bcc Mo Σ5 (310)[001] symmetrical tilt grain boundary containing B, interstitial, 3.19 solute atoms per nm²; r2SCAN + Landauer transport (remark: this method missed its lab check on pure metals' clean boundaries; the solute changed the boundary's structure); segregation-induced change in GB specific resistance 0.281 fΩ m²; RA 0.947 fΩ m²; electron reflection coefficient R (mean) 53.7 %; Landauer G/A 0.5674 ×10¹⁵ S/m²
Ru at the Σ11 [11̄0] symmetric tilt grain boundary with (113) boundary plane in fcc Cu, substituting for Cu, 3.14 solute atoms per nm²; PBEsol + Landauer transport (remark: the same calculation in r2SCAN missed its lab check on pure metals' clean boundaries; the solute hardly binds there; the solute's site lies off the boundary plane; may not be converged); segregation-induced change in GB specific resistance 0.525 fΩ m²; RA 0.590 fΩ m²; electron reflection coefficient R (mean) 40.1 %; Landauer G/A 0.6797 ×10¹⁵ S/m²
Co at the symmetric (101̄3)[12̄10] tilt GB in Ru (hcp), substituting for Ru, 2.25 solute atoms per nm²; LDA + Landauer transport (remark: the same calculation in r2SCAN missed its lab check on pure metals' clean boundaries; the functionals differ widely on the added resistance; what a magnetic solute adds depends strongly on the functional; the functionals differ on the solute's moment; may not be converged; its magnetic state is unsure); segregation-induced change in GB specific resistance 0.012 fΩ m²; RA 0.331 fΩ m²; electron reflection coefficient R (mean) 36.7 %; Landauer G/A 1.110 ×10¹⁵ S/m²
Cl_Ni substitution at the Σ3 (111)[11̄0] STGB in CsCl-type NiAl, 1.76 solute atoms per nm²; r2SCAN + Landauer transport (remark: this method missed its lab check on pure metals' clean boundaries; may not be converged); segregation-induced change in GB specific resistance 0.427 fΩ m²; RA 1.13 fΩ m²; electron reflection coefficient R (mean) 54.9 %; Landauer G/A 0.4871 ×10¹⁵ S/m²
Si solute at the Σ9 (221)[11̄0] STGB in fcc Rh, substituting for Rh, 2.31 solute atoms per nm²; r2SCAN + Landauer transport (remark: this method missed its lab check on pure metals' clean boundaries; may not be converged); segregation-induced change in GB specific resistance 0.072 fΩ m²; RA 0.476 fΩ m²; electron reflection coefficient R (mean) 51.8 %; Landauer G/A 1.087 ×10¹⁵ S/m²
substitutional Si on the Ru site at the Σ5(310)[001] symmetric tilt grain boundary of CsCl-type RuAl, 1.18 solute atoms per nm²; PBEsol + Landauer transport (remark: the same calculation in r2SCAN missed its lab check on pure metals' clean boundaries; may not be converged); segregation-induced change in GB specific resistance -0.050 fΩ m²; RA 2.20 fΩ m²; electron reflection coefficient R (mean) 74.2 %; Landauer G/A 0.3382 ×10¹⁵ S/m²